DFT results

According to r²SCAN, Cᵢ migration in NiSi (No. 62) (remark: not checked against measurements; one hop wasn't confirmed by a DFT saddle, so a barrier may be higher; reaching this path from the most stable site may cost more) has an Em along [100] (no ZPE) of 1.00 eV and an Em along [100] (with ZPE) of 0.97 eV.